Computed values

According to r²SCAN, a neutral Hf interstitial in VHf3TaS10 [P3m1] (45-atom cell, from the pure elements) (remark: doubtful: it includes the strain energy of another functional's geometry) has an E<sub>f</sub> of -1.20 eV. According to HSE06, a neutral C vacancy (next to 3 Si and 1 W) in trigonal WSi<sub>2</sub>C<sub>3</sub> [P3m1] (24-atom supercell, referenced to the pure elements) (remark: doubtful: it includes the strain energy of another functional's geometry) has an E<sub>f</sub> of 2.10 eV. According to PBEsol, a neutral Pt vacancy (site 2 of 3) in orthorhombic intermetallic Y<sub>2</sub>RhPt<sub>5</sub> [Pbam] (32-atom supercell, referenced to the pure elements) has an E<sub>f</sub> of 1.93 eV. According to r2SCAN+D3(BJ)-ATM+SOC, a neutral N vacancy (site 4 of 7) in Sc4In2AlN7 [Imm2] (28-atom cell, from the pure elements) has an E<sub>f</sub> of 3.57 eV. According to r²SCAN, a neutral Ca vacancy in tetragonal CaRhAsF [P4/nmm] (32-atom supercell, referenced to the pure elements) (remark: doubtful) has an E<sub>f</sub> of 2.88 eV. At the LDA level, neutral Hf on the Ni site in tetragonal intermetallic Hf<sub>4</sub>NiAl [I422] (24-atom supercell, referenced to the pure elements) (remark: doubtful: it includes the strain energy of another functional's geometry) shows an E<sub>f</sub> of 1.25 eV. At the r²SCAN level, a neutral O vacancy (site 6 of 7) in triclinic K<sub>2</sub>Cu<sub>3</sub>Ge<sub>5</sub>O<sub>14</sub> [P-1] (48-atom supercell, referenced to the pure elements) shows an E<sub>f</sub> of 3.32 eV. According to PET-MAD-S 1.6 (machine-learned potential), a neutral Sc vacancy (site 1 of 2) in monoclinic Sc<sub>6</sub>Ge<sub>2</sub>PTe<sub>3</sub> [C2/m] (36-atom supercell, referenced to the pure elements) has an E<sub>f</sub> of 3.74 eV. According to PBEsol, a neutral As vacancy (site 2 of 6) in InGaAl4As6 [Cm] (36-atom cell, from the pure elements) (remark: doubtful) has an E<sub>f</sub> of 3.24 eV. At the r²SCAN level, neutral Ti on the Al site in hexagonal intermetallic Ti<sub>2</sub>Al [P-62m] (Al-rich case, periodic cell with 36 atoms) shows an E<sub>f</sub> of 1.02 eV. At the PET-OMat-S (machine-learned potential) level, a neutral Rh vacancy in SrRh4P3 [P4/mmm] (32-atom cell, from the pure elements) shows an E<sub>f</sub> of 1.87 eV. According to r²SCAN, a neutral Pd vacancy (9-fold site) in triclinic intermetallic SrPd<sub>2</sub>Bi<sub>2</sub> [P-1] (30-atom supercell, referenced to the pure elements) has an E<sub>f</sub> of 0.82 eV.